Simulation summary

PBEsol on r2SCAN+rVV10 geometries run on a free-standing (100) film of 8 cation layers cut from tetragonal (P42/nmc) ZrO2, indexed on a 3.6 × 3.6 × 5.2 Å cell, with 4 H2O taken up on each face per 37 Å² cell (remark: not checked against measurements) finished: excess energy over the bulk monoclinic (P21/c) polymorph and free H2O molecules at 0 K = -82.2 meV per cation, parent-crystal ΔE vs. bulk monoclinic (P21/c) = 78.7 meV per cation
DFT-r2SCAN run on amorphous In-Ga-Zn oxide (In:Ga:Zn = 1:1:4), O atom (bonded to 1 In and 3 Zn; 3.70 Å from the defect) at an O vacancy (charge +2; the missing O was bonded to 1 In and 3 Zn; nearest metals In at 1.6 Å, Zn at 2.5 Å, Zn at 2.5 Å, Zn at 2.7 Å and Ga at 3.0 Å) (remark: not checked against measurements; a learned potential made the glass; without the cell's charged background, about 0.2 eV higher per unit of positive charge; with the core hole its sign may differ) finished: O 1s binding energy shift in the initial-state approximation, relative to the O mean in the pristine film = -0.30 eV, change in the atom's initial-state O 1s binding energy on introducing the defect = 0.09 eV
DFT-r2SCAN run on (Zn, Ta) co-doped layered hexagonal GaN with 33.3% Zn and 16.7% Ta on the cation sites, layers held flat, cell and ions relaxed to zero stress, single Ga24Zn16Ta8N48 SQS cell (remark: not checked against measurements) finished: energy difference from the wurtzite phase, E − E_wurtzite = 219.1 meV per formula unit
optB88-vdW//rev-vdW-DF2 run on elementary step H2* + Cl* → HCl* + H* on Al3Ta(110) with Al termination (remark: the same calculation in rev-vdW-DF2 missed its lab check; the top lies below the separated reactants or products) finished: reaction barrier referenced to the separately adsorbed reactants = 1.50 eV
r2SCAN with HSE06 band edges + a polaron self-interaction correction run on hafnium zirconate (#2), Na replacing Zr, ordered alloy (remark: an unsure finite-size correction; a charge may not be stable) finished: 0–0 transition energy for electron capture starting from charge state -2 = 3.79 eV, E_rel (e⁻ capture at q = -2) = 1.34 eV, average phonon energy for electron capture in charge state -2 = 59 meV, lower limit of the Huang-Rhys parameter for electron capture at q = -2 = 22.8, classical electron capture barrier for charge state -2 = 1.13 eV, emission FWHM at 300 K for electron capture in charge state -2 = 0.73 eV
HSE06+D3(BJ)//r2SCAN+rVV10 run on W_6/h-BN monolayer, unreacted on the surface (remark: the same calculation in r2SCAN+rVV10 missed its lab check; the program warned about an electronic state) finished: energy of the heaped or upright form less the flat-lying form = -3.04 eV
r2SCAN ΔSCF on r2SCAN+rVV10 geometries run on Mo(110) surface with a 1/2 ML (2×1) oxygen overlayer in threefold sites, C atom (bonded to 3 H and Hf) of intact adsorbed HfCp2Me2, coverage = 0.89/nm2 (remark: its lab check passed, but had no case like this; at best metastable, as a reacted form is lower; the hole is probably overscreened in this small cell) finished: BE(C 1s) relative to the Fermi edge with single-line experimental calibration = 283.65 eV
LAK on r2SCAN geometries run on a-InGaZnO (In:Ga:Zn = 1:1:2), In atom (neighbours O at 2.10, 2.13, 2.15, 2.16 and 2.18 Å; nearest metal Ga at 2.99 Å; 3.16 Å from the defect) at interstitial H (charge 0; as H on metal; nearest metals Zn at 1.7 Å, Zn at 1.7 Å, Ga at 2.7 Å, Zn at 3.1 Å and In at 3.2 Å) (remark: a learned potential made the glass; the structure isn't a minimum in HSE06; the isotropic part lacks core polarization; this form is never the stable one in HSE06) finished: A_iso(¹¹⁵In) = -62.3 MHz, ¹¹⁵In A-tensor principal value (smallest by absolute value) = -61.0 MHz, principal value of A(¹¹⁵In) with the second-largest magnitude = -62.4 MHz, largest-magnitude principal value of the ¹¹⁵In hyperfine tensor = -63.6 MHz